Calculated properties

wurtzite AlN [P63mc], Ga on Al's site next to O on N's site; PBE0; transition level above valence band (+1/-1): 4.94 eV